| compound | case | theory | remark | shortest O-Al bond distance [angstrom] | longest O–Al bond length [angstrom] | r(O_surf–Si_ads) [angstrom] | H···A hydrogen-bond length (accepted from O) [angstrom] |
|---|---|---|---|---|---|---|---|
| hydroxylated α-Al2O3(0001), with 15.3 bridging OH per nm² | surface O atom (bonded to 2 Al, and to Si of the adsorbate; accepting an H bond from O; 0.2 Å above the adsorbate-free surface's top heavy atom) beside the adsorbed product of the step O-H* + SiMe3Cl → O-SiMe3* + HCl, coverage 0.73 per nm² | r²SCAN+rVV10 | the product may have lower forms | 1.85 | 2.05 | 1.66 | 2.27 |